Simulation summary

At the HSE06 ΔSCF on r2SCAN geometries level, an O atom (neighbours Zn at 2.00 Å (which has 4 O), Zn at 2.00 Å (4 O), Ga at 2.09 Å (5 O), In at 2.16 Å (6 O)) in a-InGaZnO (In:Ga:Zn = 3:1:2) (pristine structure from quench run 1) (remark: not checked against measurements; a learned potential made the glass) shows an O 1s core-level binding energy shift relative to the O average in the defect-free film of -0.18 eV.
At the transition-state theory on optB88-vdW//r2SCAN+rVV10 level, the reaction pyridine → C5H4N* + H* (by C-H scission) on Pt(111) (clean surface) (1.07 nm² supercell, gas pressure 10 Pa) (remark: r2SCAN+rVV10 missed its lab check on sticking probabilities; assumes that the H is carried off; its electronic state is in doubt) shows a log10(r_net / s⁻¹) per site at 150 °C, competing reactions neglected of 4.5, a log10(r_net / s⁻¹) per site at 250 °C, competing reactions neglected of 4.4, a log10(r_net / s⁻¹) per site at 350 °C, competing reactions neglected of 4.4 and a log10(r_net / s⁻¹) per site at 450 °C, competing reactions neglected of 4.2.
At the r2SCAN level, interstitial F at the metastable form of the Σ5 (310)[001] symmetric tilt grain boundary in θ-CuAl2 (1 solute atom per 0.91 nm²) (remark: not checked against measurements) shows a Rice-Wang ΔW_sep per solute, no solute migration to a better surface site after cleavage (< 0 embrittling) of -0.34 eV, a Δ(2γ_int), solute left at its as-cleaved site of -0.06 J/m² and a free surface segregation energy of an interstitial solute relative to bulk CuAl2, solute left in place on cleaving (< 0 when bound) of -1.12 eV.
At the optB88-vdW//rev-vdW-DF2 level, CH3N(CH3)CH2CHN(CH2)CH3* on Al/Co-terminated CoAl(110) (remark: the same calculation in rev-vdW-DF2 missed its lab check) shows an energy of formation from CH4(g), NH3(g) and H2(g) of 4.70 eV.